Computed values

Within r²SCAN+rVV10, Pca2₁ Hf0.5Zr0.5O2 with 3.12% Mg on cation sites, compensated by vacancies on 1.56% of O sites ((111) film at +1% biaxial strain, one quasi-random Zr16Hf15MgO63 cell, uniform polarization reversal through the tetragonal structure) (remark: the tetragonal structure is distorted) is found to have a mean travel of the anions relative to the cations of 0.519 Å and an effective charge of an anion over its travel of -1.96 e.

Within r²SCAN+rVV10, In-doped wurtzite AlN with In on 33.3% of cation sites ((0001) film at -1% biaxial strain, one quasi-random Al32In16N48 cell, uniform polarization reversal through the layered hexagonal structure) is found to have a mean travel of the anions relative to the cations of 1.297 Å and an effective charge of an anion over its travel of -2.94 e.

Pca2₁ Hf0.5Zr0.5O2 with 6.25% Ga on cation sites, compensated by vacancies on 1.56% of O sites (stress-free, one quasi-random Hf15Zr15Ga2O63 cell, uniform polarization reversal with oxygen crossing the cation planes, through Pbcm) was studied in r²SCAN+rVV10, where its mean travel of the anions relative to the cations equals 0.747 Å and its effective charge of an anion over its travel equals -2.02 e.

wurtzite GaN with Zn on 16.7% of the cation sites and Nb on 8.33% of the cation sites (stress-free, one quasi-random Ga36Zn8Nb4N48 cell, uniform polarization reversal through the layered hexagonal structure) was studied in r²SCAN+rVV10, where its mean travel of the anions relative to the cations equals 1.276 Å and its effective charge of an anion over its travel equals -2.99 e.